Calculated properties

[optPBE-vdW] Cd1 Hg5 S2 Se4 (space group P1, triclinic): volume = 29.8 Å³/atom